Calculations on MgCdS2 (#122) with DFT (r2SCAN) yield a Vzz(Mg) of -0.146 ×10²¹ V/m², an asymmetry parameter of the electric field gradient at Mg of 0.00, an abs(CQ) for Mg of 0.703 MHz, a frequency of the uppermost Mg NQR line of 0.211 MHz, a Vzz(Cd) of 0.79 ×10²¹ V/m² and an asymmetry parameter of the electric field gradient at Cd of 0.00.

Calculations on Au2Ge3 (#194) with DFT (r2SCAN) yield a density of states at the Fermi energy including spin-orbit interaction of 0.37 per eV per atom.

With DFT (r2SCAN), we obtain for Y5Rh2Pt2 (#64) an average Bader volume of Y of 15.9 Å^3, an average Bader volume of Rh of 28.7 Å^3 and an average Bader volume of Pt of 34.3 Å^3.

With r2SCAN+rVV10, we obtain for Na2Ge(OH)6 (R-3) a dNN(O–H) of 0.97 Å, a dNN(Ge–O) of 1.90 Å and a dNN(Na–O) of 2.38 Å.

Calculations on Ga2HfBr6 (P-31m) with r2SCAN+rVV10 shifted to the HSE06 gap yield a long-wavelength refractive index of 2.18, an optical dielectric constant of 4.73, a refractive index at a wavelength of 589 nm of 2.34, a zero-frequency electronic birefringence Δn(0) of 0.228, a refractive-index anisotropy at 589 nm of 0.353 and an Abbe's number of 7.6.

Calculations on Ag5SiO4 (#58) with hybrid DFT (HSE06) yield a calculated band gap Eg of 1.53 eV.

Calculations on Pd2Pt4In2B (I4/mmm) with DFT (r2SCAN) yield an absorption cross section per unit volume of a small sphere in water from 400 to 700 nm of 17 μm²/μm³ and an absorption cross section per unit volume of a small sphere in water from 700 to 1350 nm of 3.4 μm²/μm³.

With DFT (r2SCAN), we obtain for Sc4Ru3Rh (#139) an imaginary part of the interband dielectric function at 0.5 eV of 34, an imaginary part of the interband dielectric function at 0.75 eV of 17, an imaginary part of the interband dielectric function at 1 eV of 8.4, an imaginary part of the interband dielectric function at 1.25 eV of 5.2, an imaginary part of the interband dielectric function at 1.5 eV of 6.0 and an imaginary part of the interband dielectric function at 2 eV of 9.7.

With DFT (r2SCAN), we obtain for CaNiAl (#57) a 450 nm reflectance of 51 %, a 550 nm reflectance of 55 %, a 633 nm reflectance of 58 % and a 650 nm reflectance of 58 %.

With DFT (r2SCAN), we obtain for CuZnP2O7 (#2) an energy offset ΔE to the next same-spin valence band of 0.08 eV.

Calculations on Sc4CoPt3 (#139) with DFT (r2SCAN) yield an absorption cross section per unit volume of a small sphere in water from 400 to 700 nm of 24 μm²/μm³ and an absorption cross section per unit volume of a small sphere in water from 700 to 1350 nm of 6.7 μm²/μm³.

Calculations on TaRuAu (#107) with DFT (r2SCAN) yield an imaginary part of the interband dielectric function at 0.5 eV of 12, an imaginary part of the interband dielectric function at 0.75 eV of 26, an imaginary part of the interband dielectric function at 1 eV of 32, an imaginary part of the interband dielectric function at 1.25 eV of 25, an imaginary part of the interband dielectric function at 1.5 eV of 20 and an imaginary part of the interband dielectric function at 2 eV of 24.

Calculations on Li2ScPuS4 (#10) with DFT (r2SCAN) yield a b-axis hole mass mh,b of 0.35 m_0, a hole mass parallel to the c-axis of 1.1 m_0 and a hole effective mass perpendicular to the bc plane of 24 m_0.

Calculations on HfTa5Nb4 (#123) with DFT (r2SCAN) yield an energy width ΔE of the hyperbolic window of 0.00 eV and a mean ε2 over 800–2500 nm (interband only, no Drude term) of 35.

With r2SCAN with spin–orbit coupling, we obtain for Ti2Co2Ni (#63) a magnetization due to electron spin of 0.06 T.

Calculations on Rb2AgYbCl6 (#225) with r2SCAN+rVV10 yield a mean Bader effective charge QB of Rb of 0.90 e, a mean Bader effective charge QB of Ag of 0.70 e, a mean Bader effective charge QB of Yb of 1.99 e and a mean Bader effective charge QB of Cl of -0.75 e.

Calculations on TlBa2RuO6 (#12) with DFT (r2SCAN) yield an electron m* at 14° relative to the a axis of 0.32 m_0, an electron mass parallel to the b-axis of 0.33 m_0 and an electron effective mass along a direction 14° from the reciprocal axis c* of 0.36 m_0.

With DFT (r2SCAN), we obtain for MgMn3Rh3P4 (#187) an asymmetry parameter of the electric field gradient at Rh of 0.28.

Calculations on Ag3ZrF8 (#221) with DFT (r2SCAN) yield a formation energy of -2.37 eV/atom.

With r2SCAN shifted to the HSE06 gap, we obtain for LaMgON (#29) a calculated onset energy in excess of the band gap Eg of 0.10 eV, a photon energy hν at the 10 per micron onset of direct absorption of 3.65 eV, an absorption coefficient at 589 nm from direct transitions of 0.00 per μm and an ideal solar cell efficiency for a 0.5 μm thick absorber with direct absorption only of 9.7 %.

With DFT (r2SCAN), we obtain for Rh14CuZn (P4/mmm) a smallest rhodium–rhodium separation d_min of 2.67 Å, a dNN(Rh–Cu) of 2.68 Å and a dNN(Rh–Zn) of 2.68 Å.

With r2SCAN+rVV10 shifted to the HSE06 gap, we obtain for Ca2BrCl3 (#166) a photon energy hν at the 1 per micron onset of direct absorption of 6.49 eV, a calculated onset energy in excess of the band gap Eg of 0.28 eV, a photon energy hν at the 10 per micron onset of direct absorption of 7.06 eV, an absorption coefficient at 589 nm from direct transitions of 0.00 per μm and an ideal solar cell efficiency for a 0.5 μm thick absorber with direct absorption only of 0.0 %.

Calculations on Rb2CuSbCl6 (Fm-3m) with r2SCAN+rVV10 yield a mean Bader effective charge QB of Rb of 0.89 e, a mean Bader effective charge QB of Cu of 0.77 e, a mean Bader effective charge QB of Sb of 1.60 e and a mean Bader effective charge QB of Cl of -0.69 e.

With hybrid DFT (HSE06), we obtain for C6H5NO2S3 (#14) a calculated smallest direct gap of 3.77 eV and a calculated Eg (with SOC) of 3.73 eV.

Calculations on PbCd2Cl6 (#162) with r2SCAN+rVV10 shifted to the HSE06 gap yield a photon energy hν at the 1 per micron onset of direct absorption of 4.55 eV, a calculated onset energy in excess of the band gap Eg of 0.06 eV, a photon energy hν at the 10 per micron onset of direct absorption of 4.79 eV, an absorption coefficient at 589 nm from direct transitions of 0.00 per μm and an ideal solar cell efficiency for a 0.5 μm thick absorber with direct absorption only of 0.0 %.

With DFT (r2SCAN), we obtain for ScMg14In (#123) a DOS at EF of 0.57 per eV per atom.

With DFT (r2SCAN), we obtain for Sc4Au3Sn (#166) a mean Bader effective charge QB of Sc of 1.60 e, a mean Bader effective charge QB of Au of -1.61 e and a mean Bader effective charge QB of Sn of -1.57 e.

With DFT (r2SCAN), we obtain for Sr (#194) an imaginary part of the interband dielectric function at 3 eV of 2.1 and an imaginary part of the interband dielectric function at 5 eV of 1.4.

Calculations on KTaS5 (#14) with DFT (r2SCAN) yield an elastic constant C11 of 21.6 GPa, an elastic constant C12 of 7.1 GPa, an elastic constant C13 of 15.0 GPa, an elastic constant C22 of 88.0 GPa, an elastic constant C23 of 9.9 GPa and an elastic constant C33 of 29.1 GPa.

With DFT (r2SCAN), we obtain for SrRuIrO6 (#149) an elastic constant C11 of 225 GPa, an elastic constant C12 of 135 GPa, an elastic constant C13 of 60.4 GPa, an elastic constant C33 of 94.3 GPa, an elastic constant C44 of 37.8 GPa and an elastic constant C15 of -13.1 GPa.

Calculations on Rb6MgO4 (#186) with DFT (r2SCAN) yield a calculated band gap Eg of 1.80 eV.

Calculations on V3MoFe2 (#65) with DFT (r2SCAN) yield a magnetization M of 0.23 Bohr magnetons per atom.